First-principles data

Q: What does r²SCAN + transition-state theory with r²SCAN vibrations give for LaAl2 [Fd-3m] (Al-rich by 0.2 at.%) (remark: this method missed its lab check on diffusion in compounds; a lower path may exist)?
A: The Arrhenius activation energy at 300 °C of the net-transport (not tracer) diffusivity of La is 0.87 eV, the log10 of the net-transport (not tracer) diffusivity of La in cm²/s at 100 °C is -17.0, the log10 of the net-transport (not tracer) diffusivity of La in cm²/s at 300 °C is -12.9, the log10 of the net-transport (not tracer) diffusivity of La in cm²/s at 400 °C is -11.8, the prefactor of the net-transport (not tracer) diffusivity of La is 5e-06 cm²/s and the activation volume of the net-transport (not tracer) diffusivity of La is 1.15 atomic volumes.

Q: What does RPBE + transition-state theory with r²SCAN vibrations give for LaSi2 [I41/amd] (0.2 at.% excess Si) (remark: the same calculation in r2SCAN missed its lab check on diffusion in compounds; leaves out a mechanism that could be faster; a lower path may exist)?
A: The Arrhenius activation energy at 300 °C of the net-transport (not tracer) diffusivity of La (along c) is 2.78 eV, the log10 of the net-transport (not tracer) diffusivity of La in cm²/s at 100 °C (along c) is -39.4, the log10 of the net-transport (not tracer) diffusivity of La in cm²/s at 300 °C (along c) is -26.2 and the log10 of the net-transport (not tracer) diffusivity of La in cm²/s at 400 °C (along c) is -22.6.